{"formula": "Na-doped rocksalt ZnO with 4.17% cation substitution and charge-compensating vacancies on 2.08% of the oxygen sites", "case": "fully relaxed, single Zn46Na2O47 SQS", "xc": "r²SCAN+rVV10", "effective coordination number of Zn": 5.8, "mean bond length of Zn [Å]": 2.119, "effective coordination number of Na": 6.0, "mean bond length of Na [Å]": 2.260, "effective coordination number of O": 5.9, "mean bond length of O [Å]": 2.123}
{"formula": "layered hexagonal (held flat) ZnO with In on 8.33% of the cation sites and compensating vacancies on 4.17% of the cation sites", "case": "stress-free, one quasi-random Zn42In4O48 cell", "xc": "r²SCAN+rVV10", "effective coordination number of Zn": 4.3, "mean bond length of Zn [Å]": 2.019, "effective coordination number of In": 4.8, "mean bond length of In [Å]": 2.100, "effective coordination number of O": 4.2, "mean bond length of O [Å]": 2.027}